Calculated properties

Within LAK, YCl₃ [C2/m] is found to have a hole effective mass (harmonic mean over directions) of 1.499 m0.

Ga₂AlInO₆ [Cm] was studied in PBE, where its hole effective mass (harmonic mean over directions) equals 3.323 m0 and its ΔH_mix relative to GaAlO₃ (Cm) and GaInO₃ (Cm) equals -16.99 meV atom⁻¹.

An ultrathin sheet of MgCd₂Cl₆ [P3̄1m] (1L) was studied in WC+SOC (remark: doubtful), where its hole effective mass (harmonic mean over directions) equals 1.483 m0.

AlSe [C2/m] was studied in rev-vdW-DF2, where its hole effective mass (harmonic mean over directions) equals 0.407 m0.